First-principles data

WC run on CsAsH2 (Cm, #8), (010) face, 8.9 Å slab (remark: doubtful: it includes the strain energy of another functional's geometry) finished: surface energy = 0.1 J/m²
DFT-r2SCAN run on Sr2ZnSb2 (Cmc2_1, #36), In incorporated on the Zn sublattice, 1/6 substitution finished: lattice constant a = 4.743 Å, lattice constant b = 17.52 Å, lattice constant c = 7.902 Å, mean distance from the doped site to its 4 nearest neighbours = 2.956 Å, change in volume per atom = 1.422 %
r2SCAN+D3(BJ) run on In4P2AsSb (Cm, #8), neutral interstitial Cu, pure-element reservoirs, 32-atom supercell (remark: doubtful: it includes the strain energy of another functional's geometry) finished: defect formation energy = 1.7 eV
DFT-HSE06 run on Hf4GePN2 (P-6m2), (11-20) surface, 8.2 Å film finished: work function = 3.5 eV
DFT-r2SCAN run on Hf2MoPd (Fm-3m, #225) finished: volume = 18 Å³ per atom
DFT-HSE06 run on SrPd2In (P63/mmc), neutral Sr vacancy, 32-atom cell, from the pure elements (remark: doubtful: it includes the strain energy of another functional's geometry) finished: defect formation energy = 3.4 eV
DFT-r2SCAN run on Pb4SnS5 (I4/m, #87), (100) face, 9.3 Å slab (remark: doubtful: the cells may differ in a second way, such as a distortion that only some of them made, so their differences needn't come from the stated change) finished: surface energy = 0.3 J/m²
r2SCAN+rVV10 run on AcSCl (F-43m), (110) surface, 17.2 Å film finished: surface energy = 0.6 J/m²